r²SCAN+D3(BJ) run on Ca4Ag4Te4ICl3 in Cm, #8 finished: formation energy from the elements = -1.45 eV/atom
r²SCAN+rVV10 run on AgInSe2 in P21, #4 (remark: doubtful: it includes the strain energy of another functional's geometry) finished: formation energy from the elements = -0.46 eV/atom [measured: AgInSe2 (I-42d): formation enthalpy -241.8 kJ/mol]
PBEsol run on RbNbCl6 in R-3 finished: formation energy from the elements = -1.55 eV/atom
LDA run on Y6TaO12 in R-3, #148 (remark: doubtful: it includes the strain energy of another functional's geometry) finished: formation energy from the elements = -3.76 eV/atom